[HSE06] ZnBeSe2 (I-42d): Raman scattering efficiency of the strongest peak above 50 cm⁻¹ (HSE06) = 186.9 10⁻⁹ per cm and steradian, HSE06 differential Raman cross section per unit volume summed over all non-LO lines above 50 cm⁻¹ = 486.5 10⁻⁹ per cm and steradian, area of the most intense Raman band as a percentage of the total spectral area (HSE06) = 38 %, highest Γ-point phonon frequency without LO–TO splitting (HSE06) = 520 cm⁻¹
[HSE06] R-phase BiFeO3: Raman scattering efficiency of the strongest peak above 50 cm⁻¹ (HSE06) = 799.8 10⁻⁹ per cm and steradian, HSE06 differential Raman cross section per unit volume summed over all non-LO lines above 50 cm⁻¹ = 3056.8 10⁻⁹ per cm and steradian, area of the most intense Raman band as a percentage of the total spectral area (HSE06) = 26 %, highest Γ-point phonon frequency without LO–TO splitting (HSE06) = 674 cm⁻¹; vs experimental value: highest zone-centre phonon = 525 cm⁻¹ (rhombohedral R3c, bulk sample, E mode, Raman spectroscopy)
[HSE06] Cs2SmF5 (Pnma) (remark: relaxed again to an a axis 6% longer than its try's): Raman scattering efficiency of the strongest peak above 50 cm⁻¹ (HSE06) = 7.6 10⁻⁹ per cm and steradian, HSE06 differential Raman cross section per unit volume summed over all non-LO lines above 50 cm⁻¹ = 40.9 10⁻⁹ per cm and steradian, area of the most intense Raman band as a percentage of the total spectral area (HSE06) = 18 %, highest Γ-point phonon frequency without LO–TO splitting (HSE06) = 488 cm⁻¹
[HSE06+D3] NO3Br (P212121): Raman scattering efficiency of the strongest peak above 50 cm⁻¹ (HSE06) = 982.6 10⁻⁹ per cm and steradian, HSE06 differential Raman cross section per unit volume summed over all non-LO lines above 50 cm⁻¹ = 3951.4 10⁻⁹ per cm and steradian, area of the most intense Raman band as a percentage of the total spectral area (HSE06) = 25 %, highest Γ-point phonon frequency without LO–TO splitting (HSE06) = 1686 cm⁻¹
[HSE06] Ba5Bi3F (Pnma): Raman scattering efficiency of the strongest peak above 50 cm⁻¹ (HSE06) = 1297.1 10⁻⁹ per cm and steradian, HSE06 differential Raman cross section per unit volume summed over all non-LO lines above 50 cm⁻¹ = 5565.1 10⁻⁹ per cm and steradian, area of the most intense Raman band as a percentage of the total spectral area (HSE06) = 23 %, highest Γ-point phonon frequency without LO–TO splitting (HSE06) = 266 cm⁻¹